Calculated properties

LAK on r2SCAN geometries gives an In atom (bonded to 5 O; 3.64 Å from the defect) at interstitial H (charge -1; as a hydroxyl; nearest metals In at 2.5 Å, In at 2.6 Å, In at 2.7 Å, In at 2.8 Å and In at 2.9 Å) in glassy In₂O₃ (remark: such values missed their lab check, which had only other elements; a learned potential made the glass; it may ionize in a larger cell; metals trap two of the electrons, and in HSE06 such forms are almost never as stable as charge +1; includes a lasting rearrangement of the glass; the sign means little, as η is near 1) an indium-115 quadrupolar coupling C_Q of -188 MHz.
HSE06 gives interstitial H in amorphous In-Si oxide (In:Si = 5:1) (155-atom sample no. 1) (remark: a learned potential made the glass; the activation energy is too high, to judge by measurements on In-Ga-Zn oxides) an effective long-range hopping barrier with the deepest site as energy zero, charge +1 of 1.17 eV.
r2SCAN gives diffusion of the Ti vacancy along the Σ13 (510)[001] symmetric tilt grain boundary in rock-salt TiN (remark: not checked against measurements) a ΔEm ([001]) of 2.90 eV, a ΔEm ([15̄0]) of 3.83 eV, a lowest-direction migration energy relative to bulk of -0.97 eV and a migration barrier in the easiest direction minus the bulk's, plus the segregation energy of -1.48 eV.
r2SCAN gives an O atom (bonded to 1 In and 3 Zn; to 1 In and 2 Zn without the defect; 2.93 Å from the defect) at interstitial H (charge -1; as a hydroxyl; nearest metals Ga at 2.3 Å, Zn at 2.5 Å, Zn at 3.0 Å, In at 3.2 Å and Zn at 3.4 Å) in amorphous oxide with a metal composition of In:Ga:Zn = 1:3:2 (remark: such values missed their lab check; a learned potential made the glass; metals trap two of the electrons, and in HSE06 such forms are almost never as stable as charge +1) a ¹⁷O quadrupolar coupling constant C_Q of -2.79 MHz and a quadrupolar asymmetry parameter ηQ of 0.54.
r2SCAN gives an O atom (bonded to 1 In and 2 Ga; 3.00 Å from the defect) at an O vacancy with one H 4.3 Å away (charge -1; as H on metal; the missing O was bonded to 1 In and 2 Ga; the metals nearest to the vacant site are Ga at 1.6 Å, Ga at 1.7 Å, In at 1.8 Å, Ga at 2.7 Å and Ga at 4.2 Å) in amorphous ternary oxide containing indium and gallium in a mole ratio of 1 to 1 (remark: not checked against measurements; a learned potential made the glass; metals trap two of the electrons, and in HSE06 such forms are almost never as stable as charge +1; without the cell's charged background, about 0.2 eV higher per unit of positive charge; with the core hole its sign may differ) an initial-state O 1s binding energy relative to the average for oxygen in the defect-free film of -0.01 eV and an initial-state ΔBE(O 1s) vs. the same atom without the defect of -0.24 eV.
r2SCAN gives the H-decorated V_O near the interface of amorphous Al₂O₃ on ZnO(112̄0) (located in ZnO, interface 1 at a distance of 0.5 Å) (remark: one site in one model; the passivant doesn't stay bonded at the defect; its depth differs with its charge; not checked against measurements) an energy gained by binding H, relative to interstitial H 5.5 Å into ZnO, for EF at the ZnO valence-band edge of 1.27 eV and a dissociation energy to interstitial H 5.5 Å inside the ZnO, Fermi level at the middle of the ZnO band gap of 1.27 eV.
r2SCAN-D4//ωB97X-D3(BJ) predicts that the gas-phase ligand exchange RuF5 + TiCl4 → RuClF4 + TiCl3F (remark: not checked against measurements) has a ΔH of reaction at 298 K of -82.8 kJ/mol.
rev-vdW-DF2 gives the reaction Hf(cyclo[CCHCHCHCH])(CH3)2(Cp)* → Hf(CH3)2(Cp)* + cyclo[CCHCHCHCH]* on Hf/N-terminated HfN(100) (remark: this method puts whole depositions too far uphill) a reaction energy with each species adsorbed separately of 0.36 eV.
optB88-vdW//rev-vdW-DF2 predicts that the reaction Rh(hfac)(CO)2* → Rh(hfac)(CO)* + CO* on Rh(211) precovered with 5.6 NH per nm² (1.78 nm² cell, hfac: hexafluoroacetylacetonate) (remark: the same calculation in rev-vdW-DF2 missed its lab check on clean surfaces' barriers) has a forward activation barrier from the adsorbed reactant of 0.01 eV and a TS energy vs. gas-phase reactant of -2.63 eV.
r2SCAN predicts that Ti substituting for Si at the (114)[1-10] symmetric tilt grain boundary in C11b MoSi2 (substituting for Si 1.6 Å from the boundary plane, one solute atom per 0.81 nm²) (remark: not checked against measurements) has a segregation energy from substitutional solution in the MoSi₂ bulk (negative when the solute is bound) of -0.29 eV.
r2SCAN+rVV10//rev-vdW-DF2 predicts that the reaction Cu(hfac)(vtms)* + H* → Cu(vtms)* + Hhfac* on Cu(111) (Hhfac: hexafluoroacetylacetone (enol), hfac: hexafluoroacetylacetonate, vtms: vinyltrimethylsilane, SiC5H12) (remark: the same calculation in rev-vdW-DF2 missed its lab check; the saddle is only one stage's, and another may be higher; DFT didn't follow the whole path) has a ΔE‡ from the separately adsorbed reactants of 1.07 eV.
LDA predicts that rutile TiO₂ with 2 Sc_Ti and 1 V_O per 8-f.u. cell (lowest arrangement found, (110) film clamped to the lattice of RuO2, space group Imm2, the ideal rutile cell's axes a ≤ b) (remark: not checked against measurements; for one orientation of the dopants; the film keeps a shear from its dopants' order) has a lattice parameter along the a axis of 4.524 angstrom, a length of lattice vector b of 4.524 angstrom and a cell length c of 3.079 angstrom.
r2SCAN+rVV10 predicts that the reaction O-H* + SiHMe3 → O-SiMe3* + H2 (first ligand exchange) on α-cristobalite SiO2(101) with 4.9 single silanols per nm² (1.63 nm² cell) has a ZPE(TS) − ZPE(adsorbed reactants) of -0.09 eV, a ΔE_ZPE of the TS, referenced to infinitely separated reactants of -0.07 eV, a zero-point correction to the adsorption energy of the unreacted molecule of 0.02 eV and a vibrational zero-point energy of the separated products relative to the separated reactants of -0.19 eV.
G0W0 from r2SCAN + r2SCAN relaxation energies gives Rh on Ba's site in tetragonal BaTiO3 (space group P4mm) (remark: the perfect host is probably unstable at 0 K; less sure for a partly filled d or f shell; the host's gap is unsure; not converged with the cell's size; not checked against measurements) a (+3/+2) level relative to the valence band maximum of 0.36 eV and a (+1/0) level relative to the valence band maximum of 2.10 eV.
r2SCAN ΔSCF on r2SCAN+rVV10 geometries gives a surface Si atom (bonded to 3 N, and to O of the adsorbate; 0.2 Å below the adsorbate-free surface's top heavy atom) beside intact adsorbed N2O on clean β-Si₃N₄(0001) slab (0.67 nm⁻² coverage) (remark: its lab check passed, but had no case like this; the surface is metastable, as it has a lower form) a Si 2p3/2 binding energy (referenced to the vacuum level of the adsorbate-free surface, calibrated to one measured line) of 108.20 eV, a binding energy offset of the silicon 2p3/2 photoemission peak from the substrate's own peak of 1.39 eV, an initial-state part of BE(Si 2p3/2) − BE(substrate Si 2p3/2) of 1.26 eV and a final-state term of ΔEB(Si 2p3/2) relative to the substrate peak of 0.13 eV.
DD-RSH-CAM gives a boron atom occupying an oxygen lattice site in MgO (space group Fm3̄m, No. 225) an off-centre displacement of the B atom at charge +5 of 1.79 angstrom and an off-centre displacement of the B atom at charge +4 of 1.80 angstrom.
LAK on r2SCAN geometries predicts that a Zn atom (neighbours O at 1.86, 1.95 and 2.10 Å; H at 1.69 Å; nearest metal Zn at 2.70 Å; 1.69 Å from the defect) at an O vacancy holding one H (charge 0; as H on metal; the missing O was bonded to 1 In and 3 Zn; nearest metals Zn at 1.9 Å, Zn at 2.1 Å, Zn at 2.3 Å, In at 2.5 Å and Ga at 3.7 Å) in a-InGaZnO₄ (cooling rate 270 K/ps) (remark: not checked against measurements; a learned potential made the glass; the structure isn't a minimum in HSE06; the isotropic part lacks core polarization; this form is never the stable one in HSE06) has an isotropic value of the ⁶⁷Zn hyperfine A tensor of 15.9 MHz, a principal ⁶⁷Zn hyperfine coupling constant of smallest magnitude of 14.6 MHz, a principal value of A(⁶⁷Zn) with the second-largest magnitude of 14.9 MHz and a principal ⁶⁷Zn HFCC (largest in magnitude) of 18.2 MHz.
r2SCAN predicts that an O atom (bonded to 3 In and 1 Zn at 1.97 to 2.28 Å) in amorphous ternary oxide containing indium and zinc in a mole ratio of 1 to 2 (non-defective cell, melt-quench realization 6) (remark: such values missed their lab check; a learned potential made the glass) has a ¹⁷O quadrupolar coupling constant C_Q of -2.18 MHz and a quadrupolar asymmetry parameter ηQ of 0.76.
r2SCAN+rVV10//rev-vdW-DF2 gives CH₃CH(CH₃)NCHCHNC(CH₂)CH₃* dissociation to CH₃CH(CH₃)NCH* and CH₃C(CH₂)NCH* on the mixed Ni/Si termination of NiSi(010) (b < a < c setting) (remark: not checked against measurements) a reaction energy with each species adsorbed separately of -0.23 eV.
PBEsol on r2SCAN geometries predicts that beryllium impurity atoms dissolved in NiAl (space group Pm3̄m, No. 221) (chemical-potential range limited by precipitation of the pure elements or by vacancies forming spontaneously, without other compounds as competing phases) (remark: the same calculation in r2SCAN missed its lab check; this route is in doubt) has an equilibrium Ea for Ni-vacancy-assisted diffusion from the ground-state site, Ni-rich of 5.49 eV, a Q (V_Al mechanism, equilibrium, Ni-rich, from the most stable site) of 2.90 eV, a Q (V_Ni mechanism, equilibrium, Al-rich, from the most stable site) of 2.41 eV and an equilibrium Ea for Al-vacancy-assisted diffusion from the ground-state site, Al-rich of 4.29 eV.
harmonic transition-state theory on rev-vdW-DF2 predicts that the reaction Ru(dmbd)(CO)3* → Ru(CH3C(CH)C(CH2)CH3)(CO)3* + H* on Al/Ru-terminated RuAl(110) (dmbd: 2,3-dimethylbutadiene) (remark: this method missed its lab check on barriers) has a log10 kf(200 °C) in s⁻¹ of 11.6, a log10 kf(300 °C) in s⁻¹ of 11.9, a log10 kf(400 °C) in s⁻¹ of 12.1, a log10 of the reverse rate constant in s⁻¹ at 300 °C, per site at unit coverages of 1.5 and a common logarithm of the reaction probability per molecule striking the surface from the gas at 300 °C of 0.0.
ωB97M-V//ωB97X-D3(BJ) predicts that the gas-phase dissociative ionization e⁻ + CuF(hfac) → CuF⁺ + hfac + 2 e⁻ (hfac: hexafluoroacetylacetonato) (remark: not checked against measurements) has a thermochemical threshold at 0 K of 13.55 eV.
HSE06 on r2SCAN geometries gives an ordered substitutional alloy with Y occupying 1/8 of the In sites in InP (space group F4̄3m, No. 216) (In₇YP₈ (F4̄3m), uncharged cell, stretched in the [111] direction with all other strains free to relax) (remark: on a coarse k-mesh that may miss the band edges) an Eg at the highest stress reached in r2SCAN (highest filled to lowest empty state, 0 if the impurity supplies carriers) of 0.42 eV.
r2SCAN+rVV10 predicts that the reaction Si-H* + Al(OMe)3 → Si-Al(OMe)2* + MeOH (ligand exchange on a hydrogen-ended surface) on Si(100)-2×1 fully terminated by H–Si–Si–H dimers (in-plane supercell area of 1.18 nm²) has a new Al-Si bond length in the product of 2.41 angstrom.
HISS predicts that F-doped amorphous In-Zn-O (one F_O, In:Zn = 2:1) (original O-site coordination: 1 Zn + 2 In at 1.90, 2.05 and 2.08 Å, respectively) (remark: a learned potential made the glass; not checked against measurements; one site in one model; includes a lasting rearrangement of the glass) has a Fermi level, counted upwards from the conduction band minimum, at which the ion takes two electrons and parts into a neutral O vacancy and a distant ion (charge +1) of 0.35 eV.
LAK ΔSCF on r2SCAN geometries gives a Ti atom (bonded to 1 H at 1.77 Å and 6 N at 2.11 to 2.17 Å; bonded to the added H; 2.1 Å into the electrode from the electrode's outer plane) at interstitial H (3.2 Å into the electrode from the electrode's outer plane) in a stack of amorphous HfO₂ capacitor with TiN(001) electrodes (remark: atoms' shifts narrowly missed their lab check; one small model of the interface; the stack has a lower, rebuilt form) a defect-induced shift in the Ti 2p binding energy of the same atom of -0.05 eV.
r2SCAN ΔSCF on r2SCAN+rVV10 geometries gives an F atom (in C5HF6O2, which has no bond to the surface; bonded to C; one of 6 alike) of reacted hexafluoroacetylacetone (enol) (split into C5HF6O2 (with no bond to the surface) and H (on O)) on hydroxylated (0001) surface of α-Al₂O₃ with a bridging OH density of 15.3 nm⁻² (0.73 nm⁻² coverage) (remark: not checked against measurements; other products may be lower) a ΔEB(F 1s) vs. F bonded to C in gas-phase Hhfac, mean of 6 alike atoms of -1.97 eV, an initial-state part of the F 1s shift (relative to F bonded to C in gaseous Hhfac, a mean over 6 such atoms) of -1.31 eV and a final-state (screening) part of the F 1s shift (relative to F bonded to C in gaseous Hhfac, a mean over 6 such atoms) of -0.66 eV.
HSE06 predicts that a fluorine atom occupying an oxygen lattice site paired with interstitial hydrogen in ordered Hf₀.₅Zr₀.₅O₂ (space group Pc, No. 7) (on the O sublattice with 1 Hf and 2 Zr neighbours, average bond length 2.11 Å, total magnetization 0 μB for q = 0 and 1 μB for q = -1) (remark: one charge is never the lowest (negative U); such values missed their lab check) has an E_rel (q = 0, from the q = -1 geometry) of 0.90 eV, a HR factor, q = 0, starting at the q = -1 geometry of 28, an effective phonon energy at charge 0, 0/-1 configuration coordinate of 25 meV and an effective phonon energy at charge -1, 0/-1 configuration coordinate of 25 meV.
r2SCAN+rVV10 predicts that the etch step *HfF + HF(g) → *HfF-F + H (on 1 O), where F is shared with Hf (HF splitting its H-F bond; once the site has reacted with 1 HF) on unmodified (001) face of monoclinic-phase HfO₂ (surface area of 1.06 nm² per cell) (remark: the surface is metastable, as it has a lower form) has a ΔZPE of adsorption before reaction of 0.07 eV and a ZPE(product) − ZPE(separated reactants) of 0.12 eV.
HSE06+D3(BJ) predicts that V_O near the interface of amorphous Al₂O₃ deposited on monolayer MoS₂ (distance to interface 2 = 5.3 Å, in a-Al₂O₃, Al coordination number 3) (remark: one site in one model; a nearby site is lower; a lower state of another sort isn't counted; not converged with the cell's size; a lower structure may be missing; this method missed its lab check) has a spacing of the (q/q−1) and (q+1/q) charge transition levels, U_eff = ε(q/q−1) − ε(q+1/q), at q = +1 of -1.29 eV.
r2SCAN ΔSCF gives a Hf atom (bonded to 5 O at 2.04 to 2.14 Å and 1 F at 2.28 Å; bonded to the added F; 2.9 Å into the amorphous HfO2 from the electrode's outer plane) at F on O's site (1.8 Å into the amorphous HfO2 from the electrode's outer plane) in a stack of amorphous HfO₂ capacitor with Ti₃AlC(001) electrodes (remark: atoms' shifts narrowly missed their lab check; one small model of the interface; the stack's own moments are left out; without the defect, a final state screened by an electron from the metal, up to 1 eV under the poorly screened one; a final state screened by an electron from the metal, up to 1 eV under the poorly screened one; the frozen core made Hf's shifts 21% too large in test molecules) a defect-induced shift in the Hf 4f binding energy of the same atom of 0.11 eV.
PBEsol ΔSCF on r2SCAN+rVV10 geometries gives an O atom (bonded to C, and to Ga of the surface; accepting an H bond from O) of intact adsorbed HCOOH on hydroxyl-covered β-Ga₂O₃(010) slab with 5.8 terminal and 5.8 bridging OH per nm² of surface (0.73 nm⁻² coverage) (remark: its lab check passed, but had no case like this; partly dissociated, with a bond stretched by over 18%; at best metastable, as a reacted form is lower) an O 1s binding energy (referenced to the vacuum level of the adsorbate-free surface, calibrated to one measured line) of 537.81 eV and a binding energy offset of the oxygen 1s photoemission peak from the substrate's own peak of 2.04 eV.